According to DFT (r2SCAN), GaSi31O64 (space group C2) has a formation energy of -2.95 eV per atom.
According to r2SCAN+rVV10, FeTaTe₃ (space group P2₁/m) has a shear modulus of 22 GPa and a Young's modulus of 52 GPa.
At the DFT (r2SCAN) level, Y₃NiPt (space group P2₁/m) shows a formation energy of -0.70 eV per atom.
At the DFT (r2SCAN) level, the CsTa(PO₄)₂ (001) surface (space group C2/m) shows a surface energy of 0.25 J/m².